{"formula": "tetragonal Y₂CuNi₃Ge₄", "sg": "P4̄m2, #115", "case": "substitutional lead on the germanium site (site 2 of 3), sublattice concentration 1/12", "xc": "LDA", "density of states within about 0.4 eV of the Fermi level [states/eV per atom]": 0.472}
{"formula": "rhombohedral Ba₂PtSi", "sg": "R3m, #160", "case": "neutral silicon vacancy defect, 28-atom host supercell, chemical potentials taken from the elemental phases", "xc": "r2SCAN+SOC", "remark": "doubtful: it includes the strain energy of another functional's geometry", "formation energy [eV]": 1.38}
{"formula": "Cs2KMoBr3Cl3", "sg": "Fmm2", "xc": "r2SCAN", "remark": "doubtful", "electron effective mass [electron masses]": 1.86}
{"formula": "tetragonal CeRu₂P₂", "sg": "I4/mmm, #139", "case": "substitutional sulfur on the phosphorus site, sublattice concentration 1/10", "xc": "r2SCAN", "lattice constant a [Å]": 4.003, "lattice constant c [Å]": 10.42, "mean distance from the doped site to its 5 nearest neighbours [Å]": 2.471, "change in volume per atom [%]": 4.248}
{"formula": "trigonal Sc₃AgIn₂", "sg": "P3̄m1, #164", "xc": "r2SCAN+rVV10", "calculated band gap [eV]": 0.00}
{"formula": "tetragonal Ba₃Fe₂SnO₉", "sg": "P4/mmm, #123", "case": "substitutional zinc on the iron site, sublattice concentration 1/4", "xc": "HSE06", "remark": "doubtful: the cell isn't fully relaxed", "substitution energy [eV]": 2.16}
{"formula": "monoclinic Y₃ZrIr₈", "sg": "Cm, #8", "case": "neutral iridium vacancy defect (site 2 of 4), 36-atom host supercell, chemical potentials taken from the elemental phases", "xc": "LDA", "remark": "doubtful: it includes the strain energy of another functional's geometry", "formation energy [eV]": 2.89}
{"formula": "RhB", "sg": "P63/mmc", "xc": "PET-OMAD-S (machine-learned potential)", "volume [Å³ per atom]": 9.9}
{"formula": "orthorhombic TaNiGe", "sg": "Pnma, #62", "case": "(001) face, d_slab = 10.7 Å", "xc": "HSE06", "remark": "doubtful: it includes the strain energy of another functional's geometry", "surface energy [J/m²]": 2.75}
{"formula": "La2Pd3RuGe4", "sg": "P-4m2", "case": "neutral Ru-on-Pd antisite (5-fold site), 30-atom cell, from the pure elements", "xc": "PBEsol", "formation energy [eV]": 0.91}
{"formula": "cubic Ba₃Fe₂O₅Br₂", "sg": "I2₁3, #199", "case": "substitutional fluorine on the oxygen site (4-fold site), sublattice concentration 1/10", "xc": "r2SCAN+rVV10", "remark": "not the ground state", "net spin moment of the cell [μB]": 19, "largest spin moment on one atom [μB]": 3.715}
{"formula": "Au5Ag2Al", "sg": "Pbam", "case": "(100) surface, 14.0 Å film", "xc": "HSE06", "work function [eV]": 4.53}